| compound | space group | system | theory | remark | result |
|---|---|---|---|---|---|
| amorphous SiO2 with 2.1 OSiMe3 and 2.1 OH per nm² | - | O atom (in O4Ru; bonded to Ru, and to Si of the surface) of reacted RuO4 (turned into CH3O4Ru (with CH3 from the slab, on Si)), areal coverage of 0.69 per square nanometer | r2SCAN on r2SCAN+rVV10 geometries | one small patch, and a learned potential made the glass; the surface is metastable, as it has a lower form; other products may be lower | ground-state partial charge on O from Bader analysis -1.21 e; Bader charge on O in the core-hole state, including the charge of the hole -0.76 e; core-hole-induced increase in the adsorbate's Bader electron count (overestimates CT) 0.23 |
| IGZO (InGaZnO4) | P2/m, #10 | Va_In defect, q = -3 defect on the In lattice site with d(In–O) = 2.15–2.21 Å (×6), Ga/Zn row-ordered model | DFT-r2SCAN | - | mean Bader charge per atom for 2 O atoms lying 2.4 Å from the defect center -1.26 e; mean Bader charge per atom for 4 O atoms lying 2.5 Å from the defect center -1.29 e; mean Bader charge per atom for 6 In atoms lying 3.2 Å from the defect center 1.93 e; mean Bader charge per atom for 2 O atoms lying 3.3 Å from the defect center -1.30 e; mean Bader charge per atom for 2 Zn atoms lying 3.5 Å from the defect center 1.32 e |
| monoclinic HfO2(-111) hydroxylated to 2.3 bridged and 2.3 terminal OH groups/nm² | - | surface O atom (bonded to H and 2 Hf, and to Hf of the adsorbate; 0.5 Å below the adsorbate-free surface's top heavy atom) beside reacted HfI4 (split into HfI3 (on Hf and O) and I (on Hf)), areal coverage of 0.76 per square nanometer | r2SCAN on r2SCAN+rVV10 geometries | other products may be lower | ground-state partial charge on O from Bader analysis -1.35 e; Bader charge on O in the core-hole state, including the charge of the hole -0.87 e |
| F-terminated amorphous Al2O3 (7.2 F nm⁻²) | - | O atom (bonded to C) of intact adsorbed CoCp(CO)2, areal coverage of 0.90 per square nanometer | r2SCAN on r2SCAN+rVV10 geometries | one small patch, and a learned potential made the glass; the surface is metastable, as it has a lower form; a bond of the surface opens | ground-state partial charge on O from Bader analysis -1.15 e; Bader charge on O in the core-hole state, including the charge of the hole -0.68 e; core-hole-induced increase in the adsorbate's Bader electron count (overestimates CT) 0.06 |
| bare monoclinic ZrO2(-111) | - | O atom (bonded to H and C, and to Zr of the surface; donating an H bond to O) of intact adsorbed iPrOH, coverage 0.75 per nm² | r2SCAN on r2SCAN+rVV10 geometries | - | ground-state partial charge on O from Bader analysis -1.28 e; Bader charge on O in the core-hole state, including the charge of the hole -0.77 e; core-hole-induced increase in the adsorbate's Bader electron count (overestimates CT) 0.21 |